Simulation summary

| crystal | case | functional | remark | mean length of the stretching bonds [Å] |
|---|---|---|---|---|
| α-cristobalite SiO2(101) with 4.9 single silanols per nm² | band of the N-Si stretch of SiH bonded to two N and O (mixed with the symmetric N-C stretch of CH3 bonded to N; one mode per cell) at the reacting site after the step Hf-O-H* + SiH(NMe2)3 → Hf-O-SiH(NMe2)2* + HNMe2 (earlier: HfCl4 binds at O-H and loses Cl as HCl, then H2O replaces the grafted group's Cl with OH, releasing HCl (three times)), 1.6 nm² cell | rev-vdW-DF2 | the product may have lower forms | 1.820 |